First-principles data

formula	case	theory	remark	pre-reaction adsorption energy, negative when bound [eV]	ΔE_rxn from the separated reactants to the product, at the most favourable site found [eV]
clean Si(001)-2×1, calculated in a cell of four dimers	reaction SiH2Cl2(g) → SiH2Cl* + Cl* (dissociative adsorption; the two halves go to facing atoms of two dimer rows) at whichever two nearby dimer atoms give the lowest path (bare Si and bare Si), in-plane supercell area 1.18 nm²	rev-vdW-DF2//r²SCAN+rVV10	not checked against measurements	-0.43	-2.21